Within HSE06, O interstitial close to the Ge(001)/HfO2 interface (1.1 Å into the Ge from interface 1, the upper (001) face of Ge against HfO2, bonded to 2 Ge at charge +2, bonded to 1 Ge + 1 Hf at charge -2) (remark: one site in one model; a metastable level; includes a wider rearrangement of the stack; not converged with the cell's size; this method missed its lab check) is found to have a transition level above valence band of Ge (+1/0) of 0.01 eV, a transition level below conduction band of Ge (+1/0) of 0.66 eV, a transition level above valence band of amorphous HfO2 (+1/0) of 1.88 eV and a transition level below conduction band of amorphous HfO2 (+1/0) of 3.67 eV.
interstitial H near the interface of pseudomorphic Ge on Si(001) (0.0 Å into the Si from interface 1, bonded to 1 Ge + 1 Si at charge +1, bonded to 1 Si at charge -1) was studied in HSE06 (remark: one site in one model; a metastable level; this method missed its lab check), where its transition level above valence band of Ge (+1/0) equals 0.13 eV, its transition level below conduction band of Ge (+1/0) equals 0.31 eV, its transition level above valence band of Si (+1/0) equals 1.09 eV and its transition level below conduction band of Si (+1/0) equals 0.03 eV.
Within HISS, H interstitial close to the Ge(001)/GeO2 interface (on the a-GeO2 side, 0.3 Å from interface 2, bonds: 1 O at charge +1, 1 Ge at charge -1) (remark: one site in one model; one charge is only metastable; its rebonding leaves an atom further out short of a bond; the same calculation in HSE06 missed its lab check) is found to have a transition level above valence band of Ge (+1/0) of 1.58 eV and a transition level above valence band of Ge (+1/-1) of 1.09 eV.
Within HISS, H interstitial close to the Ge(001)/Al2O3 interface (2.2 Å into the amorphous Al2O3 from interface 2, the lower (001) face of Ge against Al2O3, bonded to 1 O at charge +1, bonded to 1 O at charge -1) (remark: one site in one model; a metastable level in HSE06; the H stays a proton, with its electrons on the stack's own atoms; the same calculation in HSE06 missed its lab check) is found to have a transition level above valence band of Ge (0/-1) of 0.39 eV.